First-principles data

Crystal, Space group, System, Method, Result
Fe5CoPd2Ni2, P4/mmm, -, DFT-r2SCAN, volume 12.3 A^3/atom
Ru2Al3, I4/mmm, (001) in-plane biaxial strain of -1%, DFT-r2SCAN, unit-cell parameter a 3.047 Å; lattice parameter c 14.38 Å; D_calc 7.043 g cm⁻³; average nearest-neighbor distance ⟨dNN⟩ 2.526 Å; shortest Ru–neighbor distance in the first coordination shell 2.498 Å; longest Ru–neighbour distance in the first coordination sphere 3.047 Å
SiSe2, P-3m1, -, B1WC, energy at which optical absorption first reaches 10 per micrometre 2.652 eV; spectral reflectance at 589 nm 27.96 %; n at 589 nm 3.242; extinction coefficient κ (λ = 589 nm) 0.082; n at 193 nm 3.103; extinction coefficient κ (λ = 193 nm) 2.703
C6Br6, P21/c, -, HSE06+D3(BJ), volume 21.6 A^3/atom
Ag3Cu5, P2/m, "+3% biaxial strain in the (001) plane, other dimensions held", DFT-r2SCAN, energy relative to the unstrained structure 18.36 meV atom⁻¹; mean in-plane stress σ∥ (positive = tensile) 6.938 GPa
FeRuGa, P21/m, -, PBEsol+DMFT, largest persistent d-electron local moment in the paramagnet 1.744 Bohr magnetons; largest instantaneous d-shell magnetic moment 2.341 Bohr magnetons; ratio of the quasiparticle effective mass to the band mass 3.858
In2AlPAs2, P3m1, under 1.5 GPa, DFT-r2SCAN, calculated minimum direct band gap 1.001 eV
TaV4W5, P4/mmm, -, DFT-r2SCAN, D(E) averaged from about 0.2 eV below to about 0.2 eV above EF 0.786 states/eV per atom; arithmetic mean of the Voigt and Reuss shear moduli 55.52 GPa; aggregate Young's modulus Y (VRH) 155.4 GPa; second-order elastic constant C11 373.8 GPa; second-order elastic constant C12 196.4 GPa; second-order elastic constant C13 199.4 GPa